DFT results

Compound; Space group; Theory; Formation energy [eV/atom]
CoB₂O₄F₂; Cm, No. 8; r²SCAN+rVV10; -2.13